Relaxed structures from a DFT study of Al on Ga's site near the interface of amorphous Al2O3 on amorphous InGaZnO4

They can include metastable forms and reference structures, such as a clean host or a free molecule. Learned potentials proposed many of the starting structures, and made any amorphous part.

A periodic cell (Al53Ga19In20O158Zn20, charge -1, net moment 1 μB), relaxed in r2SCAN:
270
Lattice="11 0 0 0 11 0 0 0 25.6374" pbc="T T T"
O 7.584 9.485 0.199
O 0.3 9.909 0.223
Al 8.306 3.748 0.257
In 2.566 3.935 0.493
O 5.712 7.172 0.646
Zn 6.984 0.261 0.708
Zn 3.575 0.527 0.694
O 8.959 5.278 1.006
In 9.42 9.087 1.044
Ga 5.697 5.282 1.073
In 3.576 7.496 1.087
O 1.385 7.7 1.123
O 5.833 3.226 1.163
In 10.929 6.126 1.155
O 3.841 5.373 1.298
O 9.039 2.721 1.539
O 3.083 2.193 1.637
Zn 10.943 2.895 1.623
O 3.342 9.79 1.582
O 0.376 0.976 1.722
Zn 1.466 9.614 1.845
O 0.921 4.459 2.16
O 5.8 0.287 2.328
O 8.772 10.616 2.418
O 9.624 7.517 2.51
Ga 5.779 2.117 2.567
O 6.395 5.54 2.85
Zn 8.435 5.768 2.875
Ga 10.352 0.292 3.076
O 4.287 7.68 3.091
Ga 2.822 2.02 3.435
Zn 8.844 2.873 3.46
O 0.371 9.711 3.474
In 4.254 9.867 3.491
O 1.04 6.712 3.686
O 7.156 2.083 3.795
O 4.576 2.677 3.886
Zn 4.976 4.695 3.973
Ga 1.318 4.868 3.96
Ga 10.705 7.956 3.964
O 2.869 0.344 4.126
In 7.36 10.923 4.12
O 9.341 4.557 4.207
O 1.605 3.002 4.35
Zn 2.86 7.112 4.285
In 6.032 7.314 4.295
O 6.017 9.382 4.442
O 10.084 1.476 4.453
O 3.188 5.181 4.553
O 7.921 6.901 5.014
Zn 1.571 10.175 5.032
O 2.943 8.834 5.125
O 8.759 10.062 5.448
Ga 5.685 2.426 5.505
O 6.16 4.228 5.516
Zn 0.107 2.964 5.657
O 10.646 8.128 5.763
O 6.545 0.885 5.919
O 0.832 4.92 5.884
In 8.282 4.985 5.941
O 5.033 6.826 6.12
In 2.772 4.072 6.394
In 9.75 0.558 6.457
O 4.11 2.342 6.587
In 8.649 8.243 6.587
Zn 0.275 6.542 6.746
O 0.814 10.761 6.729
In 3.86 8.3 6.942
O 9.692 2.649 6.999
Zn 2.699 0.942 7.104
O 1.468 2.544 7.177
O 4.112 10.411 7.317
Zn 5.643 5.403 7.362
O 9.397 6.305 7.388
O 1.727 7.692 7.619
In 6.32 10.833 7.664
O 7.408 4.446 7.777
O 7.016 8.828 7.797
Ga 0.796 9.306 7.9
O 3.99 4.526 8.04
O 8.408 0.427 8.114
In 8.061 2.563 8.486
Ga 4.386 2.723 8.548
O 6.049 1.882 8.631
O 10.098 9.053 8.633
In 0.227 3.064 8.803
Zn 8.513 5.528 9.012
O 3.289 1.195 9.129
O 4.173 8.338 9.058
Ga 3.842 10.238 9.225
O 5.927 6.123 9.263
O 1.926 9.784 9.36
O 10.9 1.151 9.595
O 9.405 3.813 9.631
Zn 2.249 7.619 9.585
In 6.296 8.161 9.656
O 5.651 10.41 9.838
O 1.709 3.896 9.996
In 9.321 10.899 9.953
Zn 1.603 0.534 10.134
Ga 9.984 7.899 10.145
O 8.317 7.063 10.239
Ga 4.694 5.286 10.321
O 4.553 3.416 10.38
O 0.498 6.936 10.396
Zn 6.084 1.291 10.549
O 8.038 1.49 10.58
O 3.204 6.41 10.764
Ga 2.89 2.993 11.175
O 9.776 9.371 11.314
In 1.254 5.341 11.582
O 2.178 1.4 11.723
In 9.182 2.835 11.673
O 3.384 9.358 11.835
O 5.444 5.924 12.009
Zn 7.531 6.259 11.957
Ga 4.229 7.509 11.975
O 5.897 8.486 11.973
O 10.948 3.704 12.168
O 5.22 1.228 12.252
Zn 5.026 10.328 12.348
O 8.137 4.518 12.405
O 2.856 4.225 12.521
O 10.136 1.128 12.81
Ga 0.962 1.291 13.083
Ga 9.805 8.915 13.102
O 8.31 7.728 13.223
Ga 2.295 9.123 13.327
Zn 4.363 4.894 13.421
O 0.564 8.262 13.432
O 3.272 7.347 13.514
Ga 5.935 2.036 13.699
O 0.64 5.577 13.674
O 7.787 2.187 13.818
Ga 6.701 8.434 13.764
Al 0.011 3.98 13.915
O 1.53 10.76 13.931
O 5.878 3.843 14.023
Al 7.766 4.054 14.064
O 6.273 10.192 14.065
O 1.013 2.603 14.352
O 9.501 9.916 14.594
Al 0.676 6.966 14.659
In 9.312 1.047 14.797
O 9.485 3.856 14.845
O 7.479 5.571 15.046
O 3.123 9.234 15.11
O 5.751 7.608 15.225
Al 3.668 7.51 15.326
O 5.327 1.444 15.389
O 4.144 5.696 15.351
O 10.229 7.223 15.614
Al 1.959 10.439 15.665
Al 6.201 10.924 15.668
Al 5.843 5.682 15.831
O 1.997 6.773 15.766
O 3.083 3.403 15.858
Al 8.666 6.475 16.048
Al 1.408 2.532 16.112
Al 2.496 5.057 16.122
Al 9.846 8.963 16.061
O 7.843 0.283 16.236
O 2.252 1.005 16.317
O 10.542 1.871 16.442
Al 4.607 2.752 16.425
O 0.711 4.266 16.37
O 8.206 8.228 16.368
O 0.479 9.663 16.386
Al 9.853 3.574 16.677
O 5.756 4.092 16.784
O 5.546 9.752 16.798
Al 6.526 8.214 16.933
O 8.082 2.79 17.227
O 8.93 5.132 17.203
O 3.984 7.676 17.3
O 6.649 6.389 17.373
Al 7.293 4.3 17.627
O 2.741 10.166 17.707
Al 7.915 1.139 17.78
O 4.308 1.926 17.942
O 2.606 5.223 17.892
Al 4.21 9.32 17.857
O 1.545 2.543 18.111
Al 0.994 9.579 18.098
Al 2.644 1.049 18.164
Al 2.765 6.891 18.348
O 10.293 3.484 18.528
Al 1.136 4.322 18.508
O 1.391 7.946 18.571
O 10.196 9.084 18.57
O 6.5 0.528 18.655
Al 10.899 1.788 18.704
O 6.759 8.502 18.716
O 9.336 0.803 18.768
O 0.105 5.752 18.841
O 0.873 0.189 18.863
Al 7.209 6.783 19.145
Al 9.462 5.039 19.214
O 7.47 4.73 19.334
O 8.944 6.829 19.344
Al 10.701 7.428 19.271
Al 5.133 1.506 19.483
O 4.567 9.346 19.643
Al 9.494 10.291 19.67
Al 6.397 9.965 19.799
O 3.352 0.881 19.905
O 3.47 6.761 19.966
O 1.836 4.266 20.313
O 5.96 6.387 20.353
O 0.439 1.894 20.492
O 6.008 2.795 20.459
O 8.005 10.174 20.524
Al 0.985 0.182 20.747
Al 6.165 4.62 20.787
Al 4.858 7.76 20.759
O 5.585 0.347 20.89
O 9.777 4.712 20.942
O 2.082 9.745 20.861
Al 2.943 5.461 21.029
O 0.128 7.458 20.997
Al 3.771 10.465 20.964
O 10.454 10.352 21.104
Al 1.297 3.023 21.459
O 6.217 8.774 21.469
O 4.376 4.561 21.608
Al 6.612 1.658 21.829
Al 0.072 5.771 21.809
Al 1.681 8.157 21.779
O 3.633 8.247 22.025
O 1.845 6.265 22.161
Al 7.601 9.615 22.151
O 8.283 2.346 22.266
O 7.199 4.851 22.303
Al 8.889 4.201 22.398
O 2.688 2.466 22.49
O 1.019 0.437 22.561
O 0.418 3.966 22.64
O 3.882 10.942 22.769
Al 4.146 3.375 22.909
Al 10.62 10.227 22.892
O 6.998 0.103 23.021
O 9.068 9.072 23.002
O 5.618 2.408 23.123
O 9.793 5.933 23.087
Al 2.483 0.867 23.318
O 0.773 8.831 23.276
O 5.037 6.408 23.6
Al 4.159 7.882 23.647
Al 6.596 5.74 23.726
Al 9.284 7.453 23.767
Al 5.36 10.818 23.757
Al 8.712 1.725 23.887
O 10.004 0.532 24.195
O 7.585 7.16 24.19
O 5.369 9.108 24.25
O 9.304 3.558 24.252
Al 0.099 3.943 24.339
O 4.064 3.479 24.676
O 2.839 8.027 24.768
O 2.172 0.549 24.979
Al 5.717 2.64 25.02
Al 1.056 8.376 25.015
O 6.755 4.588 25.105
O 5.216 0.81 25.23
O 7.516 1.996 25.188
O 1.003 5.16 25.201
O 10.27 7.66 25.226
Al 6.57 8.217 25.207
O 0.6 2.581 25.334
Al 0.46 0.746 25.507

A periodic cell (Al53Ga19In20O158Zn20, charge +1, net moment 1 μB), relaxed in r2SCAN:
270
Lattice="11 0 0 0 11 0 0 0 25.6374" pbc="T T T"
Al 8.271 3.736 0.048
O 7.586 9.43 0.231
O 0.288 9.886 0.229
In 2.611 3.95 0.495
Zn 3.554 0.523 0.717
O 5.732 7.179 0.67
Zn 6.644 10.952 0.795
O 8.969 5.173 1.073
Ga 5.708 5.286 1.095
In 3.607 7.521 1.097
O 1.41 7.688 1.119
In 9.431 9.072 1.086
O 5.822 3.225 1.167
In 10.997 6.114 1.18
O 3.853 5.393 1.326
O 9.072 3.03 1.528
O 3.002 2.197 1.643
Zn 0.037 2.862 1.59
O 3.342 9.756 1.594
O 0.238 0.953 1.671
Zn 1.476 9.597 1.828
O 0.897 4.442 2.207
O 5.505 0.327 2.257
O 9.67 7.444 2.514
Ga 5.819 2.104 2.567
O 8.81 10.474 2.595
O 6.415 5.554 2.878
Zn 8.43 5.786 2.956
Ga 10.389 0.257 3.134
O 4.358 7.704 3.118
Ga 2.883 2.009 3.454
Zn 8.875 2.851 3.507
O 0.423 9.677 3.485
In 4.31 9.883 3.503
O 7.242 1.92 3.697
O 1.116 6.688 3.686
O 4.638 2.665 3.903
Zn 5.013 4.704 4.02
Ga 1.334 4.836 3.991
Ga 10.768 7.907 3.96
O 2.897 0.329 4.14
O 9.297 4.549 4.232
Zn 2.931 7.097 4.305
In 6.098 7.371 4.309
O 10.087 1.51 4.411
O 1.673 2.973 4.393
O 6.144 9.45 4.397
In 7.589 10.931 4.397
O 3.211 5.163 4.581
O 7.975 6.937 5.043
Zn 1.621 10.123 5.021
O 3.029 8.817 5.161
O 6.204 4.17 5.524
Ga 5.669 2.393 5.563
Zn 0.093 2.766 5.645
O 10.707 8.069 5.75
O 8.914 10.163 5.816
O 0.787 4.83 5.875
O 6.644 0.947 6.047
In 8.274 5.002 5.964
O 5.108 6.793 6.111
In 2.735 3.989 6.361
O 4.085 2.273 6.575
Zn 0.308 6.471 6.726
In 8.747 8.23 6.695
O 0.973 10.67 6.769
In 3.963 8.263 6.969
In 9.931 0.41 7.124
Zn 2.736 0.847 7.098
O 9.698 2.533 7.107
O 1.453 2.468 7.18
Zn 5.635 5.362 7.389
O 9.43 6.251 7.391
O 4.207 10.355 7.371
O 1.832 7.557 7.592
O 7.422 4.444 7.799
O 7.004 8.787 7.8
In 6.372 10.824 7.778
Ga 0.905 9.153 7.858
O 3.961 4.479 7.99
O 8.346 0.375 8.521
Ga 4.33 2.697 8.537
O 10.17 8.925 8.46
O 6.004 1.899 8.644
In 8.02 2.571 8.552
In 0.216 3.071 8.778
Zn 8.522 5.545 9.028
O 3.282 1.143 9.097
O 4.212 8.277 9.091
O 10.856 1.003 9.287
O 5.92 6.072 9.287
O 1.954 9.699 9.348
Ga 3.861 10.169 9.28
O 9.438 3.855 9.649
Zn 2.257 7.528 9.58
In 6.317 8.125 9.665
O 5.642 10.411 9.93
Zn 1.572 0.504 9.976
O 1.639 3.916 10.008
Ga 9.985 7.966 10.079
O 8.313 7.109 10.212
O 4.485 3.394 10.38
Ga 4.688 5.26 10.361
O 0.463 6.945 10.381
In 9.308 0.235 10.505
Zn 5.963 1.404 10.57
O 7.891 1.791 10.696
O 3.181 6.36 10.789
Ga 2.818 3.008 11.183
O 9.747 9.378 11.296
O 2.07 1.393 11.579
In 1.187 5.353 11.619
In 9.138 3.09 11.714
O 3.421 9.341 11.78
O 5.41 5.901 12.031
Zn 7.492 6.394 11.981
Ga 4.228 7.489 11.973
O 5.932 8.432 11.982
O 5.154 1.23 12.278
O 10.969 3.67 12.298
Zn 5.071 10.312 12.284
O 10.061 1.024 12.454
O 8.11 4.687 12.474
O 2.791 4.189 12.569
Ga 0.863 1.256 12.93
Ga 9.814 8.946 13.108
O 8.317 7.79 13.258
Ga 2.304 9.129 13.266
Zn 4.332 4.858 13.436
O 0.555 8.292 13.403
O 3.245 7.371 13.496
O 0.553 5.635 13.645
Ga 5.947 2.027 13.687
O 7.813 2.214 13.754
Ga 6.699 8.466 13.806
O 1.51 10.766 13.813
O 5.872 3.831 14.021
Al 0.05 4.01 14.1
Al 7.723 4.107 14.093
O 6.279 10.226 14.054
O 0.777 2.381 14.344
Al 0.647 7.013 14.646
O 9.529 10.009 14.581
In 9.314 1.122 14.79
O 9.407 3.83 14.868
O 7.445 5.621 15.066
O 3.103 9.271 15.07
O 5.721 7.641 15.234
O 4.119 5.718 15.326
Al 3.635 7.543 15.311
O 5.338 1.472 15.382
O 10.212 7.291 15.618
Al 1.92 10.48 15.553
O 1.975 6.798 15.739
Al 6.195 10.951 15.666
O 3.056 3.401 15.771
Al 5.808 5.745 15.846
O 0.677 4.265 16
Al 8.651 6.533 16.043
Al 1.385 2.516 16.063
Al 2.454 5.062 16.053
Al 9.833 9.034 16.081
O 7.837 0.341 16.225
O 2.236 1.002 16.284
O 8.177 8.291 16.335
O 0.488 9.711 16.341
Al 4.594 2.792 16.385
O 10.502 1.893 16.518
Al 9.783 3.594 16.686
O 5.725 4.146 16.779
O 5.538 9.783 16.798
Al 6.516 8.255 16.943
O 8.927 5.185 17.198
O 8.052 2.85 17.257
O 3.962 7.698 17.283
O 6.641 6.431 17.386
Al 7.263 4.376 17.626
O 2.754 10.206 17.737
Al 7.894 1.185 17.779
O 2.518 5.222 17.829
O 4.287 1.97 17.904
Al 4.201 9.341 17.855
O 1.54 2.6 18.038
Al 1.014 9.622 18.049
Al 2.641 1.073 18.127
Al 2.735 6.892 18.312
O 10.325 3.545 18.494
O 1.38 7.978 18.525
O 10.183 9.125 18.492
Al 10.88 1.811 18.629
Al 1.169 4.32 18.648
O 6.478 0.567 18.652
O 6.758 8.543 18.723
O 0.862 0.229 18.827
O 9.309 0.845 18.771
O 0.136 5.768 18.892
Al 9.466 5.078 19.218
Al 7.221 6.829 19.154
Al 10.714 7.47 19.241
O 7.468 4.797 19.334
O 8.961 6.872 19.327
Al 5.109 1.554 19.447
O 4.574 9.39 19.649
Al 9.491 10.314 19.63
Al 6.395 10.016 19.797
O 3.371 0.924 19.883
O 3.474 6.762 19.926
O 1.905 4.252 20.337
O 0.457 1.937 20.446
O 5.975 2.875 20.4
O 5.971 6.449 20.372
O 8.012 10.181 20.508
Al 0.968 0.22 20.717
Al 4.848 7.805 20.743
Al 6.167 4.685 20.78
O 2.078 9.788 20.848
O 5.622 0.418 20.914
O 9.773 4.708 20.938
Al 3.753 10.506 20.943
Al 2.967 5.497 21.047
O 0.143 7.515 20.961
O 10.453 10.366 21.067
Al 1.305 3.021 21.477
O 6.191 8.839 21.494
O 4.393 4.603 21.649
Al 6.588 1.781 21.733
Al 0.069 5.815 21.776
Al 1.679 8.184 21.758
O 3.619 8.254 22.009
O 1.839 6.298 22.137
Al 7.631 9.602 22.124
O 8.258 2.323 22.258
O 7.201 4.845 22.295
Al 8.902 4.181 22.41
O 0.999 0.464 22.546
O 2.695 2.459 22.502
O 0.448 4.001 22.629
O 3.877 10.945 22.752
Al 4.146 3.375 22.909
Al 10.625 10.215 22.853
O 9.833 6.023 23.029
O 9.082 9.066 22.976
O 7.116 0.105 23.101
O 5.605 2.373 23.104
Al 2.469 0.859 23.321
O 0.774 8.837 23.275
O 5.071 6.48 23.625
Al 4.158 7.93 23.635
Al 6.604 5.755 23.7
Al 5.377 10.848 23.699
Al 8.443 1.349 23.767
Al 9.311 7.475 23.765
O 9.939 0.448 24.155
O 9.303 3.776 24.204
O 7.617 7.149 24.193
O 5.388 9.148 24.248
Al 0.088 3.943 24.318
O 4.086 3.476 24.678
O 2.851 8.051 24.772
O 2.149 0.535 24.984
Al 5.723 2.628 25.026
Al 1.064 8.373 25.01
O 7.54 2.072 25.128
O 6.731 4.631 25.105
O 5.224 0.799 25.204
O 1.027 5.114 25.235
Al 6.564 8.179 25.171
O 0.516 2.54 25.289
O 10.262 7.633 25.264
Al 0.402 0.718 25.455

A periodic cell (Al53Ga19In20O158Zn20), relaxed in r2SCAN:
270
Lattice="11 0 0 0 11 0 0 0 25.6374" pbc="T T T"
Al 8.404 3.676 0.023
O 9.717 4.91 0.19
O 7.617 9.463 0.228
O 0.362 10.017 0.248
In 2.587 3.93 0.408
Zn 6.963 0.223 0.688
Zn 3.556 0.573 0.67
O 5.778 7.149 0.652
In 9.48 9.153 1.049
O 5.789 3.198 1.13
Ga 5.75 5.248 1.071
In 0.126 6.168 1.127
In 3.643 7.475 1.058
O 1.475 7.803 1.153
O 3.897 5.354 1.327
Zn 10.771 3.076 1.49
O 3.062 2.222 1.613
O 8.828 2.929 1.595
O 3.407 9.843 1.567
O 0.265 1.136 1.688
Zn 1.533 9.713 1.835
O 0.898 4.478 2.211
O 5.875 0.298 2.366
O 9.635 7.432 2.502
O 8.808 10.605 2.476
Ga 5.854 2.139 2.561
O 6.487 5.552 2.859
Ga 10.375 0.373 3.066
O 4.328 7.717 3.08
Zn 8.421 6.013 3.273
Ga 2.847 2.06 3.403
O 0.384 9.755 3.448
Zn 8.817 2.949 3.495
In 4.296 9.911 3.467
O 1.087 6.744 3.669
O 7.164 2.104 3.863
O 4.613 2.693 3.865
Zn 5.016 4.702 3.947
Ga 10.763 7.985 3.924
Ga 1.361 4.888 3.955
O 2.877 0.369 4.081
In 7.387 10.933 4.151
O 9.342 4.595 4.303
Zn 2.89 7.143 4.254
O 1.692 3.029 4.409
In 5.982 7.348 4.359
O 10.092 1.514 4.483
O 3.233 5.217 4.544
O 6.021 9.41 4.489
Zn 1.595 10.215 5.009
O 7.876 6.893 5.07
O 2.953 8.859 5.11
Ga 5.704 2.426 5.496
O 6.167 4.24 5.547
O 8.766 10.082 5.509
Zn 0.104 2.986 5.639
O 10.617 8.095 5.719
O 0.851 4.932 5.87
O 6.572 0.896 5.955
In 8.276 4.938 6.048
O 5.015 6.844 6.167
In 2.784 4.031 6.339
In 9.748 0.595 6.493
O 4.121 2.316 6.573
In 8.679 8.261 6.638
Zn 0.273 6.541 6.722
O 0.804 10.755 6.704
In 3.818 8.313 6.947
O 9.654 2.698 6.997
Zn 2.698 0.943 7.105
O 1.448 2.536 7.169
O 4.104 10.409 7.316
Zn 5.606 5.403 7.397
O 9.397 6.292 7.41
O 1.707 7.702 7.602
In 6.324 10.826 7.676
O 7.02 8.819 7.815
O 7.376 4.443 7.859
Ga 0.785 9.318 7.894
O 3.954 4.501 8.011
O 8.415 0.431 8.155
In 8.049 2.558 8.54
Ga 4.376 2.72 8.545
O 6.038 1.878 8.65
O 10.079 9.028 8.582
In 0.222 3.066 8.797
O 3.286 1.182 9.117
Zn 8.525 5.515 9.062
O 4.146 8.338 9.057
Ga 3.834 10.233 9.225
O 5.873 6.125 9.282
O 1.908 9.776 9.35
O 10.911 1.109 9.479
Zn 2.222 7.601 9.583
O 9.423 3.807 9.656
In 6.263 8.153 9.664
O 5.657 10.397 9.815
O 1.674 3.887 10.013
In 9.322 10.948 10.016
Zn 1.599 0.535 10.108
Ga 9.963 7.896 10.111
O 8.29 7.073 10.228
O 4.516 3.416 10.375
Ga 4.664 5.281 10.362
O 0.459 6.912 10.361
Zn 6.065 1.278 10.559
O 8.024 1.521 10.595
O 3.171 6.407 10.77
Ga 2.864 2.99 11.194
O 9.75 9.365 11.278
In 1.19 5.316 11.598
O 2.158 1.382 11.698
In 9.172 2.846 11.739
O 3.368 9.357 11.825
O 5.415 5.923 12.029
Zn 7.506 6.277 11.972
Ga 4.203 7.505 11.976
O 5.878 8.479 11.955
O 5.19 1.217 12.244
O 10.943 3.67 12.26
O 8.095 4.531 12.39
Zn 4.988 10.32 12.389
O 2.834 4.225 12.528
O 10.103 1.046 12.734
Ga 0.923 1.247 13.043
Ga 9.789 8.93 13.08
O 8.29 7.748 13.199
Ga 2.278 9.116 13.324
Zn 4.337 4.884 13.444
O 0.537 8.266 13.4
O 3.247 7.349 13.512
O 0.596 5.599 13.636
Ga 5.918 2.025 13.69
O 7.774 2.172 13.75
Ga 6.68 8.428 13.766
O 1.509 10.736 13.923
O 5.862 3.829 14.024
Al 0.058 3.985 14.055
Al 7.74 4.054 14.053
O 6.239 10.183 14.062
O 0.989 2.503 14.331
Al 0.651 6.974 14.636
O 9.48 9.929 14.571
In 9.302 1.063 14.777
O 9.429 3.798 14.832
O 7.46 5.573 15.032
O 3.104 9.226 15.109
O 5.736 7.598 15.221
O 4.122 5.687 15.349
Al 3.64 7.5 15.329
O 5.314 1.438 15.379
O 10.2 7.224 15.584
O 1.969 6.768 15.746
Al 1.931 10.421 15.668
Al 6.181 10.917 15.671
O 3.064 3.391 15.84
Al 5.825 5.673 15.831
Al 8.646 6.473 16.044
Al 9.823 8.962 16.026
Al 1.393 2.508 16.085
O 0.657 4.257 16.082
Al 2.439 5.039 16.091
O 7.827 0.29 16.22
O 2.226 0.984 16.321
Al 4.588 2.747 16.417
O 8.19 8.232 16.355
O 0.444 9.652 16.394
O 10.525 1.866 16.45
Al 9.82 3.564 16.666
O 5.743 4.084 16.785
O 5.528 9.738 16.797
Al 6.514 8.206 16.93
O 8.075 2.785 17.229
O 8.927 5.13 17.19
O 3.961 7.651 17.288
O 6.653 6.375 17.369
Al 7.288 4.297 17.626
O 2.713 10.139 17.699
Al 7.905 1.131 17.777
Al 4.183 9.298 17.847
O 4.275 1.901 17.92
O 2.516 5.199 17.864
O 1.527 2.573 18.077
Al 0.97 9.564 18.112
Al 2.613 1.031 18.154
Al 2.742 6.863 18.341
O 10.302 3.499 18.518
O 1.378 7.925 18.58
O 10.205 9.079 18.628
O 6.487 0.513 18.651
Al 10.888 1.792 18.694
Al 1.161 4.295 18.671
O 6.765 8.486 18.707
O 9.329 0.807 18.768
O 0.873 0.206 18.853
O 0.116 5.726 18.921
Al 7.218 6.777 19.144
O 7.482 4.696 19.34
Al 9.462 5.029 19.252
Al 10.704 7.418 19.322
O 8.947 6.809 19.358
Al 5.09 1.472 19.453
O 4.564 9.315 19.625
Al 9.495 10.306 19.686
Al 6.399 9.938 19.792
O 3.335 0.838 19.893
O 3.494 6.723 19.938
O 5.974 6.366 20.343
O 5.937 2.772 20.423
O 1.877 4.243 20.372
O 0.459 1.932 20.491
O 8.003 10.165 20.521
Al 1 0.207 20.741
Al 4.873 7.743 20.731
Al 6.139 4.598 20.768
O 5.557 0.299 20.877
O 2.062 9.729 20.856
O 9.759 4.696 21.007
O 0.118 7.438 21.046
Al 3.756 10.412 20.969
Al 2.976 5.466 21.056
O 10.459 10.393 21.112
O 6.24 8.747 21.447
Al 1.295 3.023 21.554
O 4.407 4.569 21.623
Al 6.543 1.591 21.747
Al 1.68 8.153 21.792
Al 0.127 5.736 21.89
O 8.233 2.144 22.044
O 3.673 8.265 22.003
Al 7.633 9.568 22.143
Al 8.782 3.893 22.231
O 1.908 6.31 22.161
O 7.198 4.762 22.281
O 2.745 2.449 22.473
O 1.045 0.461 22.55
O 0.514 4.043 22.713
O 3.888 10.911 22.786
Al 4.189 3.357 22.895
Al 10.646 10.239 22.89
O 7.036 0.066 23.034
O 9.109 9.051 22.995
O 5.641 2.344 23.102
Al 2.508 0.88 23.31
O 10.076 5.976 23.298
O 0.811 8.866 23.297
O 5.127 6.415 23.603
Al 4.211 7.872 23.622
Al 8.621 1.57 23.738
Al 6.683 5.718 23.711
Al 5.38 10.785 23.749
Al 9.391 7.471 23.821
O 9.2 3.384 23.939
O 9.989 0.499 24.154
O 7.677 7.138 24.189
O 5.434 9.082 24.235
Al 10.891 4.331 24.402
O 4.143 3.477 24.655
O 2.908 8.077 24.766
O 2.152 0.699 24.979
Al 5.725 2.573 25.013
Al 1.127 8.464 25.033
O 7.533 1.94 25.139
O 6.874 4.626 25.147
O 5.226 0.767 25.234
O 1.268 5.282 25.171
Al 6.629 8.184 25.191
O 0.464 2.744 25.285
O 10.331 7.763 25.305
Al 0.424 0.906 25.469
